Calculated properties

Q: What does r²SCAN on HSE06 geometries give for the vacancy–Y complex (V$_{\mathrm{O}}$–Y$_{\mathrm{Zr}}$) in monoclinic ZrO$_2$ (charge 0, spin 1/2, on the O site with 3 Zr at a mean 2.09 Å, about C1 symmetry, nucleus: Zr with 7 O at 2.06 to 2.27 Å, 3.4 Å from the atom with the most spin) (remark: hardly checked against measurements for such a metal; the orbital term is left out, and may be large; the isotropic part lacks core polarization; in a test radical the isotropic part was over 25% off the all-electron value)?
A: The axial ⁹¹Zr hyperfine coupling b (A∥ = a + 2b) is -0.42 MHz.

Task: estimate the hybrid DFT (HSE06) result for the Ti–Al complex (Ti$_{\mathrm{Hf}}$–Al$_{\mathrm{Hf}}$) in Hf1 O4 Zr1 (space group Pc, No. 7) (polar orthorhombic phase, Hf and Zr in alternate (001) planes, charge 0, spin 1/2, about C1 symmetry, nucleus: Zr with 7 O at 2.05 to 2.34 Å, 3.57 Å from the atom with the most spin) (remark: a lower, rearranged state exists; the isotropic part lacks core polarization).
Answer: axial ⁹¹Zr hyperfine coupling b (A∥ = a + 2b) -0.38 MHz